Formula	Theory	Remark	Migration barrier of the Rh_Ru–V_Ru complex in the [1-210] direction [eV]	Migration barrier of the Rh_Ru–V_Ru complex in the [10-1-2] direction [eV]
grain-boundary diffusion of Rh along the (10-11)[1-210] symmetric tilt boundary of hcp Ru	DFT (r2SCAN)	this method missed its lab check	1.95	2.52